{"compound": "TiTaMoRh", "space_group": "F-43m", "method": "DFT (r2SCAN)", "G-modulus [GPa]": 104, "Young's modulus of elasticity [GPa]": 272, "Poisson's ratio": 0.30, "density [g cm⁻³]": 11.4, "bulk modulus of elasticity [GPa]": 228, "universal elastic anisotropy index": 0.44}
{"compound": "Ca4MgIn", "space_group": "C2/m", "method": "DFT (r2SCAN)", "G-modulus [GPa]": 16.8, "Young's modulus of elasticity [GPa]": 41.1, "Poisson's ratio": 0.23, "density [g cm⁻³]": 2.44, "bulk modulus of elasticity [GPa]": 24.9, "universal elastic anisotropy index": 1.7}